First-principles data

4H-SiC, pair made of a Si-on-C antisite defect and a vanadium-for-Si substitution, 4H phase, defect charge 0, point group Cs but approximately C3v by HSE06 at r2SCAN's lattice → average Si–Si bond length over 3 bonds to the defect Si 2.184 Å